Calculated properties

[r2SCAN+rVV10] monoclinic mercurous nitrite (space group P21/c): c_v at 298 K = 0.301 J g⁻¹ K⁻¹
[r2SCAN+rVV10] tetragonal MgCd4S5 (space group I-4): c_v at 298 K = 0.360 J g⁻¹ K⁻¹